r2SCAN meta-GGA predicts that tetragonal LaMgIrSi2 [I-4m2, no. 119] has a real relative permittivity (n² − k²) at 633 nm of 5.3 and an imaginary part of the dielectric function at 633 nm of 16.